Q: What does DFT (r2SCAN) give for ordered Ge0.5Si2.5C (space group R3m, #160)?
A: The DOS near EF (about ±0.2 eV) is 0.223 states/eV per atom.

Task: estimate the DFT (PBE) result for ordered Sc0.5Ga0.5N (space group R-3m, #166) (ε_biax = +1% in the (10-10) plane).
Answer: strain-induced change in total energy 2.094 meV/atom and mean in-plane stress (negative in compression) 3.162 GPa